Computed values

We ran DFT-PBEsol on Al3As6B2In (space group P3m1) and found that its c44 is 32.47 GPa, its VRH Poisson's ratio is 0.284, its Vickers hardness (empirical model) is 5.864 GPa, its longitudinal wave velocity of the polycrystalline aggregate is 5.335 km s⁻¹, its shear sound speed (polycrystalline) is 2.929 km s⁻¹ and its elastic-constant Debye temperature TD is 355.8 K.

When CoIrGe2 (space group Pmn21) is calculated with DFT-PBEsol, the lowest zone-center optical phonon frequency (negative if imaginary) is 78.19 cm⁻¹.

When Al3Cu2La (space group P6/mmm) is calculated with PET-OMAD-S (machine-learned potential), the lowest zone-center optical phonon frequency (negative if imaginary) is 111.1 cm⁻¹.

We ran TASK on CaMg7SSeTe6 (space group Pm) and found that its orientationally averaged effective hole mass (harmonic average) is 1.486 m0.

We ran ωB97X on SrSc2TiO6 (space group P-3m1) and found that its calculated Eg^dir is 8.520 eV.

When Ca2PdCuAl4 (space group Amm2) is calculated with optB86b-vdW, the calculated energy band gap is 0.00 eV.

When K4Li4SSeTe2 (space group I4mm) is calculated with BLYP+D3(BJ), the ΔHf is -1.47 eV/atom.

We ran DFT-HSE06 on AsB2P (space group P-4m2) (1 + 1 superlattice) and found that its calculated energy band gap is 1.91 eV.

When Ni5InTe (space group P4/mmm) is calculated with DFT-HSE06, the c33 is 195.2 GPa, the c44 is 62.03 GPa, the VRH Poisson's ratio is 0.370, the longitudinal wave velocity of the polycrystalline aggregate is 4.751 km s⁻¹, the shear sound speed (polycrystalline) is 2.156 km s⁻¹ and the elastic-constant Debye temperature TD is 300.9 K.

When STeTi (space group P-6m2) is calculated with DFT-HSE06 (remark: doubtful: it includes the strain energy of another functional's geometry), the ΔHf is -0.92 eV/atom.

When PtTaTiW (space group F-43m) is calculated with DFT (LDA), the ΔHf is -0.39 eV/atom.

We ran DFT-HSE06 on Mo2Nb (space group Cmcm) (at 2 GPa) and found that its lowest zone-center optical phonon frequency (negative if imaginary) is 144.5 cm⁻¹.